DFT results

Compound	Space group	Case	Method	Result
rhombohedral In2Al5P3As4	#160	-1.5% [0001] uniaxial strain	DFT-PBEsol	lowest Γ-point phonon frequency excluding acoustic modes (imaginary reported as negative) 35.54 1/cm; ε∞ (isotropic average) 9.720; n∞ (orientational average) 3.118; double refraction (ne − no) -0.014
tetragonal LaPtAs	#109	ε_biax = -1.5% in the (110) plane	DFT-HSE06	lowest Γ-point phonon frequency excluding acoustic modes (imaginary reported as negative) 37.60 1/cm
Li3SbS4	P-43m	+1% biaxial strain in the (001) plane, other dimensions held	DFT-PBEsol	lowest Γ-point phonon frequency excluding acoustic modes (imaginary reported as negative) 114.2 1/cm
SrAgPO4	I-4	on the lattice of CaAgPO4	r2SCAN+D3(BJ)	lowest Γ-point phonon frequency excluding acoustic modes (imaginary reported as negative) -92.53 1/cm; ε∞ (isotropic average) 2.699; n∞ (orientational average) 1.643; double refraction (ne − no) -0.020
tetragonal ScPtPd2	#123	-	HISS	lowest Γ-point phonon frequency excluding acoustic modes (imaginary reported as negative) 125.5 1/cm
tetragonal Al2B3N5	#119	at 2 GPa	DFT-PBEsol	lowest Γ-point phonon frequency excluding acoustic modes (imaginary reported as negative) 204.8 1/cm; ε∞ (isotropic average) 4.804; n∞ (orientational average) 2.192; double refraction (ne − no) -0.015
monoclinic Ga2AlN2As	#8	-	DFT-r2SCAN	lowest Γ-point phonon frequency excluding acoustic modes (imaginary reported as negative) 110.7 1/cm
tetragonal Cd2SSe	#141	+1.5% (001) biaxial strain, out-of-plane dimension fixed	CHGNet 0.3.0 (machine-learned potential)	lowest Γ-point phonon frequency excluding acoustic modes (imaginary reported as negative) -140.2 1/cm
monoclinic NaAlSe2	#5	-2.4% [010] uniaxial strain	DFT-r2SCAN	lowest Γ-point phonon frequency excluding acoustic modes (imaginary reported as negative) 53.79 1/cm; ε∞ (isotropic average) 2.861; n∞ (orientational average) 1.691
rhombohedral Rb4AgH5	#166	lattice parameters set to Rb4KH5 values	DFT-PBEsol	lowest Γ-point phonon frequency excluding acoustic modes (imaginary reported as negative) -550.6 1/cm; ε∞ (isotropic average) 4.952; n∞ (orientational average) 2.225
hexagonal ZrPtSn	#189	-	DFT-HSE06	lowest Γ-point phonon frequency excluding acoustic modes (imaginary reported as negative) -61.91 1/cm
tetragonal LaCuZnGa2	#119	-	DFT-PBEsol	lowest Γ-point phonon frequency excluding acoustic modes (imaginary reported as negative) 51.57 1/cm